Ge2ZrSnO6 [R3m], +2% biaxial strain in the (10-10) plane by LDA → effective mass of electrons 0.76 m_e